[PBEsol] VTa4 (R-3m): bulk modulus = 204 GPa
[r2SCAN+SOC] CuPt4 (I4/m), -0.8% biaxial strain in the (001) plane: mean atomic volume = 14.6 Å3/atom
[HSE06] O3 W1 (P2_1/c), +1.2% shear deformation between [001] and [010] (remark: without LO-TO splitting): highest phonon wavenumber at q = 0 (without LO–TO splitting) = 1111 cm^-1
[HSE06+BSE] scheelite-type BaWO4 (I41/a): ground-state direct-exciton binding energy = 2.055 eV, energy of the first bright exciton = 4.655 eV, n(589 nm) with excitonic effects = 1.924 [expt.: refractive index = 1.84 (tetragonal, at 1064 nm)]
[PBEsol] Co1 Mg1 Mn3 O8 (P6_3mc) (remark: not the ground state; doubtful: the gap is so narrow that the bands may be inverted): hole conductivity effective mass (directional harmonic mean) = 6.201 m_0
[r2SCAN] MgBeZnSe3 (P3m1): lowest optical phonon frequency at Γ (imaginary shown as negative) = 48.62 cm^-1
[r2SCAN] CuGe2Sb3 (Cm): lattice parameter a = 7.422 Å, cell length b = 12.82 Å, length of lattice vector c = 4.289 Å, D_calc = 5.726 g/cm³, average nearest-neighbor distance = 2.561 Å, average distance between Sb and its 4 nearest neighbours = 2.626 Å
[PBE0] ScBiO3 (Cc), +3% biaxial strain in the (001) plane: calculated electronic band gap = 4.82 eV